HSE06-D3(BJ)//r2SCAN+rVV10 predicts that the etch step (*O)3Si(NH2) + H2O(g) → (*O)2Si(NH2)(OH) + *OH (H2O breaking the Si-O back bond) on α-cristobalite SiO₂(101) with 4.9 NH₂ per nm² (1.63 nm² surface cell) (remark: r2SCAN+rVV10 missed its lab check on barriers; the surface is metastable, as it has a lower form) has an activation barrier relative to the adsorbed reactants of 1.75 eV, a TS energy relative to isolated reactants of 1.27 eV and a reverse barrier of 1.29 eV.

r2SCAN predicts that zirconium-doped Zn₂SnO₄ (P₄₁₂₂) (Zr on 3.12% of Zn sites, 7.7 × 10²⁰ Zr atoms per cm³) (supercell with periodic neutral dopants, first shell 6 O, lattice vectors of the undoped host (r2SCAN), local symmetry 2) (remark: not checked against measurements; another form is close in energy, and other methods may prefer it) has a mean radius R1 of the first coordination shell of Zr of 2.110 Å, a distance from Zr to its closest neighboring atom of 2.020 Å, a largest distance from Zr to a nearest neighbor of 2.215 Å, a Zr off-centering distance of 0.11 Å, an avg. NN bond length of the replaced host atom (undoped) of 2.123 Å and an average relative change in lattice parameter for an unconstrained cell of 0.474 %.

r2SCAN + T-matrix and Boltzmann transport gives W_{Ga} in wurtzite gallium(III) nitride (q = +1, S = 2/2, without phonon–carrier scattering, n_def = 1×10²⁰ cm⁻³) (remark: this method missed its lab check on dopants that give free carriers; the defect's scattering is probably a little low; leaves out scattering by the defect's spin or reorientation) a lattice thermal conductivity perpendicular to the c axis at room temperature of 96.6 W m-1 K-1 and a κph(300 K) along c of 92.0 W m-1 K-1.

PBEsol gives polar Pca2₁ HfO₂ with cation-site fractions of 6.25% Y and 3.12% Mo (cell and ions relaxed to zero stress, single Hf₂₉Y₂MoO₆₄ SQS cell) (remark: not checked against measurements) a Hill-averaged bulk modulus of 207 GPa and a Hill shear modulus, GH of 107 GPa.

ωB97M-V/SMD//B3LYP-D4 predicts that the aqueous cleavage of the Si-O bond of Si(OH)3-OAl(OH)3⁻ (a cluster model of a silicate of Al) by H3PO4 (3 further explicit waters, etchant at 1 mol/L, associative path) (remark: this method missed its lab check; includes the metal's uptake of water; the metal may hold too few waters; forms with a further bridge, which can be much lower, were left out) has a Gibbs energy of activation Δ‡G for TS1 measured from the isolated reactants (formation of the Si-O bond, 25 °C) of 42.4 kJ mol⁻¹ and a ΔG(INT1, adduct) at 25 °C relative to separated reactants of 31.3 kJ mol⁻¹.

rev-vdW-DF2 gives the band of the Si-H stretch of SiH bonded to three Rh (one mode per cell) at the reacting site after the step SiH2Cl* → SiH2* + Cl* (earlier: SiH2Cl2 dissociates at its bond to Cl) on bare (111)-oriented Rh (cell area 1.0 nm²) (remark: the product may have lower forms) an average bond length for the stretching mode of 1.503 Å.

r2SCAN+rVV10 gives zirconium(IV) sulfide (ZrS₂) (space group #164) (1T polytype, shear on the (0001) plane along [-1100], all other stress components relaxed) (remark: the indices depend on the axes' setting, which may be turned 180° about c from the usual one) a Cauchy shear stress at 17.5% shear strain of 0.79 GPa.

LAK ΔSCF on r2SCAN geometries gives an In atom (with a share of the trapped electrons; neighbours O at 2.28, 2.30, 2.31 and 2.40 Å; nearest metal Ga at 2.81 Å; 3.18 Å from the defect) at interstitial H (charge -1; as a hydroxyl; nearest metals Zn at 2.7 Å, Ga at 2.7 Å, Ga at 2.9 Å, In at 2.9 Å and Ga at 3.2 Å) in amorphous 1:3:2 indium-gallium-zinc oxide (remark: not checked against measurements; a learned potential made the glass; metals trap two of the electrons, and in HSE06 such forms are almost never as stable as charge +1; without the cell's charged background, about 0.2 eV higher per unit of positive charge) an EB(In 3d) − ⟨EB(In 3d, defect-free film)⟩ of -0.33 eV.

B3LYP-D4/C-PCM gives the cleavage of the Si–Si bond in the Si cluster model Si(SiH₃)(OH)₂-SiH₃ by aqueous OH⁻ (explicit solvation by 6 further H2O, 1 mol dm⁻³ etchant, by an associative mechanism) (remark: this method missed its lab check) a free energy difference at 25 °C between the two points that fix the ωB97M-V barrier (upper minus lower) of 63.9 kJ mol⁻¹.

r2SCAN+rVV10 gives the band of the skeletal bend at O bonded to C and two Mo (mixed with the Mo-O stretch of O bonded to C and two Mo; one mode per cell) at the reacting site after the step OMe* → H2C=O* + H* (earlier: OMe is adsorbed alone) on bare (110)-oriented Mo (cell area 1.1 nm²) (remark: such values missed their lab check in r2SCAN+rVV10; the product may have lower forms) a harmonic frequency of 345 cm^-1 and a ν̃_harm with H replaced by ²H of 318 cm^-1.

r2SCAN gives the Hᵢ-Si_{As} complex in c-boron monoarsenide (charge 0, Cs symmetry, atom: the defect's H, with 1 B and 1 Si as neighbours) an Einstein wavenumber ν̃_E in the stiffest direction with the remaining atoms held fixed of 2556 cm^-1, a second-highest vibrational wavenumber from the single-atom partial Hessian (all other atoms frozen) of 900 cm^-1 and a single-atom vibrational frequency in the softest direction with all other atoms frozen of 425 cm^-1.

r2SCAN predicts that an O atom (bonded to 3 In and 1 Ga; 2.79 Å from the defect) at an O vacancy (charge +2; the missing O was bonded to 4 In; nearest metals In at 2.0 Å, In at 2.2 Å, In at 2.3 Å, In at 2.3 Å and Ga at 3.4 Å) in amorphous 10:1:1 indium-gallium-zinc oxide (remark: such values missed their lab check; a learned potential made the glass) has a ¹⁷O quadrupole coupling constant (C_Q) of -0.92 MHz and an EFG tensor asymmetry of 0.77.

DD-PBE0 on HSE06 geometries predicts that the Y_{Zr}-Ga_{Hf} complex in ordered Hf₀.₅Zr₀.₅O₂ (space group #7) (polar orthorhombic phase, Hf and Zr in alternate (001) planes, charge -1, spin 1/2, about C1 symmetry, nucleus: Zr with 7 O at 2.00 to 2.30 Å, 3.15 Å from the atom with the most spin) (remark: this charge is never the stable one) has an e²qQ/h (⁹¹Zr) of 43.6 MHz and a N↑ − N↓ in the atom's Voronoi cell of -0.004 electrons.

PBEsol ΔSCF on r2SCAN+rVV10 geometries gives an S atom (in C2H5S; bonded to C, and to 3 Y of the surface) of reacted EtSH (split into C2H5S (on Y) and H (on O)) on bare bixbyite Y2O3(111) (coverage 0.52 per nm²) (remark: its lab check passed, but had no case like this; other products may be lower) a BE(S 2p3/2) relative to E_vac of the surface prior to adsorption (single-line experimental calibration) of 166.42 eV.

RPBE on rescaled r2SCAN geometries predicts that a free-standing 1.83 nm thick (112) film of Al3Ti (space group I4/mmm) (D022 structure, 8 atomic layers, 300 K, current along [11-1]) (remark: not checked against measurements; functionals differ widely on its moments) has a ballistic-limit G/W of 8.61 G₀/nm, a Sharvin conductance per unit area of 0.360 ×10¹⁵ S/m², a ballistic conductance per unit area relative to bulk of 0.716 and a conductivity relative to bulk at the same constant relaxation time of 0.441.

r2SCAN-D4//ωB97X-D3(BJ) gives the product complex of the gas-phase ligand exchange GaF3 + SiH(CH3)3 → GaHF2 + SiF(CH3)3 (singlet) (remark: not checked against measurements) a ΔH_298 with respect to the isolated reactants of -173.8 kJ mol⁻¹.

TASK predicts that an O vacancy near the interface of a HfO₂ and SiO₂ bilayer on Si(001), HfO₂ outermost (0.1 Å from the second SiO₂/HfO₂ interface, numbered 3, into amorphous HfO₂, 2 Hf + 1 Si bonded) (remark: one site in one model; one charge is only metastable; a lower structure may be missing; the same calculation in HSE06 missed its lab check) has an Et − Ev (+2/0), Si of -0.07 eV.

PW6B95-D3(BJ)//ωB97X-D3(BJ) predicts that an intermediate of the gas-phase oxidative addition RhCl(PF3) + SiHCl3 → RhH(SiCl3)Cl(PF3) (triplet, with both the old and the new bonds) (remark: not checked against measurements) has a ΔH_298 with respect to the isolated reactants of -48.8 kJ mol⁻¹.

r2SCAN on HSE06 geometries gives the Hf_{Al}-Ga_{Al} complex in theta-aluminium oxide (charge 0, spin 1/2, on the Al site with 4 O at a mean 1.77 Å and the Al site with 6 O at a mean 1.93 Å, about C1 symmetry, nucleus: O with 2 Al at 1.76 to 1.80 Å and 1 Ga at 1.87 Å, 3.24 Å from the atom with the most spin) (remark: this charge is never the stable one; in a test radical the isotropic part was over 25% off the all-electron value) an isotropic ¹⁷O hyperfine constant A_iso of -151 MHz and an A_dip(¹⁷O) (A∥ = A_iso + 2A_dip) of -16.5 MHz.

r2SCAN gives a Zn atom (bonded to 5 O; 3.70 Å from the defect) at interstitial H (charge +1; as a hydroxyl; nearest metals In at 2.5 Å, Ga at 2.5 Å, Zn at 2.9 Å, In at 2.9 Å and In at 3.1 Å) in amorphous In-Ga-Zn oxide (In:Ga:Zn = 5:1:3) (remark: not checked against measurements; a learned potential made the glass; includes a lasting rearrangement of the glass; without the cell's charged background, about 0.2 eV higher per unit of positive charge; with the core hole its sign may differ) an initial-state ΔBE(Zn 1s) vs. the Zn mean in the defect-free film of 0.03 eV and a ΔEB(Zn 1s, initial state) with respect to the same site in the defect-free cell of 0.07 eV.

r2SCAN with semicore states predicts that amorphous 4:1:1 indium-gallium-zinc oxide (no defects) (remark: such values missed their lab check; a learned potential made the glass) has a per-sample mean magnitude of the ¹⁷O nuclear quadrupole coupling constant C_Q, averaged across 7 quenched samples of 3.27 MHz, a smallest site-averaged ¹⁷O C_Q magnitude among 7 quenched models of 2.97 MHz, a maximum over 7 quenched structures of the average absolute quadrupolar coupling C_Q for ¹⁷O of 3.57 MHz, a 1σ inter-sample scatter of the mean ¹⁷O NQCC magnitude, C_Q, over 7 quenched models of 0.19 MHz, an average absolute ⁶⁷Zn quadrupole coupling constant C_Q over 7 quenched models of 23.0 MHz and a lowest average absolute ⁶⁷Zn quadrupole coupling constant C_Q of 7 quenched models of 17.7 MHz.

LAK on r2SCAN geometries predicts that an O atom (bonded to 1 In and 2 Ga at 1.83 to 2.31 Å) in indium gallium oxide (amorphous, 1 In per 1 Ga) (pristine structure from quench run 8) (remark: such values missed their lab check; a learned potential made the glass) has a ¹⁷O quadrupole coupling constant (C_Q) of 3.80 MHz.

RPBE ΔSCF on r2SCAN+rVV10 geometries gives a Br atom (bonded to 3 Ir of the surface; Br-surface Ir 2.60 to 2.62 Å) of reacted SiBr4 (split into Br2Si (on Ir and O) and 2 × Br (on Ir)) on Ir(111), with a quarter layer of O in fcc hollows (2×2) (coverage 0.98 per nm²) (remark: its lab check passed, but had no case like this; other products may be lower) an EB(Br 3d5/2) (EF = 0, calibrated to one experimental line) of 69.13 eV.

PBEsol on r2SCAN geometries predicts that Cd_{N} in zirconium mononitride (ZrN) (space group #225) (Δμi ≤ 0 and vacancy E_f ≥ 0 as the only bounds on the rich limits, no limits from other compounds) (remark: not checked against measurements) has a Cd impurity formation energy in the Zr-rich limit, referenced to bulk Cd of 6.12 eV and a Cd impurity formation energy in the N-rich limit, referenced to bulk Cd of 9.10 eV.